DFT results

Fe4Co3PtNi2 [Amm2] by GGA-PBEsol -> K0 205 GPa
Mg2Co3CuO6 [Pm] by PET-OMat-S (machine-learned potential) (remark: not the ground state) -> K0 138 GPa
Cd3CoO4 [Pm-3m] by PET-OMat-S (machine-learned potential) (remark: not the ground state) -> K0 137 GPa
Fe5PtPd4 [P4/mmm] by EAM (force field) -> K0 181 GPa
Ru2Ni3Al3Si2 [Amm2] by r²SCAN -> K0 210 GPa
Ga4AlP4Sb [Cm] by SevenNet-l3i5 (machine-learned potential) -> K0 67 GPa
SrCaNi4Sn2 [P-6m2] by GGA-PBEsol -> K0 68 GPa
SrCa3S2Cl4 [Pm] by rVV10 -> K0 26 GPa
Mg4ZnIn5 [P-1] by GGA-PBEsol -> K0 46 GPa
Ir2Co3 [I4/mmm] by PET-OMat-S (machine-learned potential) -> K0 223 GPa
TiNb2Sn [F-43m] by MACE-MPA-0 (machine-learned potential) -> K0 161 GPa
Sr3Co2RhIr3Ge6 [F222] by MACE-MPA-0 (machine-learned potential) -> K0 76 GPa
CaZn2AlSn [F222] by MACE-MPA-0 (machine-learned potential) -> K0 49 GPa
Zr3TiMo2N6 [C2/m] by GGA-PBEsol -> K0 273 GPa
LaScNiP2 [P63mc] by MACE-MPA-0 (machine-learned potential) -> K0 106 GPa
Zr3Mn3Ge2Si [P-62m] by MACE-MPA-0 (machine-learned potential) -> K0 122 GPa